Crystal	Case	Theory	Remark	Average F–La ICOHP of added F bonded to 3 La [eV]	Mean F-La bond order (ICOBI) for added F bonded to 3 La
reconstructed hydroxylated (0001) surface of hexagonal La2O3 with 0.8 of its OH groups per nm² replaced by fluorine	1.20 nm² surface cell	r²SCAN+rVV10	from a provisional projection	-2.60	0.29